According to r2SCAN + spin-orbit coupling, CuAgRb₂Cl₄ (Fddd, No. 70) has a valence-band spin splitting of 0.00 meV, a valence-band linear Rashba/Dresselhaus spin-splitting coefficient of 0.00 eV Å, a CB spin splitting of 0.00 meV and a conduction band spin splitting parameter α_c of 0.00 eV Å.

According to r2SCAN, Y₈P₃S₄ (C2/m, No. 12) has an atomic volume of 23 Å^3/atom.

At the r2SCAN level, Ni₄Y₁₁Ge₆ (C2/m, No. 12) shows an electronic DOS at the Fermi energy of 0.58 per eV per atom.

According to r2SCAN, ordered CaIrIn₁.₅Ga₀.₅ (Cm, No. 8) has a spectral position of the reflectivity minimum of 490 nm and a reflectivity at the dip of 47 %.

According to r2SCAN+U, CoCdLiF₆ (C2/c, No. 15) has a formation enthalpy of -2.5 eV per atom.

According to r2SCAN, Ga₆CuLa (P4/mmm, No. 123) has a shear modulus μ of 45.9 GPa, an E-modulus of 116 GPa, a Poisson's ratio ν of 0.27, a mass density of 6.96 g/cm3, a bulk modulus under hydrostatic loading of 82.9 GPa and a universal anisotropy index A^U of 0.28.

At the r2SCAN+rVV10 level, Ag₃Rb₃P₂ (R3̄m, No. 166) shows a VB1–VB2 splitting of 0.00 eV.

According to r2SCAN+rVV10, TcAg₂CsBr₈ (P1̄, No. 2) has a largest spin magnetic moment in an atom-centered sphere of 2.17 μ_B.

At the r2SCAN level, Zn₃Ca₂Ba (P4/mmm, No. 123) (remark: metallic, and in good metals electrons carry most of the heat) shows a Pugh's ratio B/G of 1.74, a v_l of 3.62 km s⁻¹, a shear wave velocity of 2.07 km s⁻¹, a Debye sound velocity v_D of 2.30 km s⁻¹, a Debye characteristic temperature of 227 K and a minimum lattice thermal conductivity κ_min of 0.48 W/m-K.

According to r2SCAN+U, Ti₂AlO₅ (Cmcm, No. 63) has a formation enthalpy of -3.3 eV per atom.

According to r2SCAN, MgRu2Sb2 (I4/mmm) has a ρλ along the worst axis of 22.7 ×10⁻¹⁶ Ω m².

At the HSE06 level, TaV3Se8 (P-6m2) shows a calculated E_g of 0.0 eV.